According to DFT-r2SCAN, Si substitutional for Al at the θ-CuAl2 (211) twin boundary (substituting on the most compressed Al site, one solute atom per 0.74 nm²) (remark: not checked against measurements) has a segregation energy from a substitutional site in bulk CuAl2 (negative if bound) of -0.09 eV.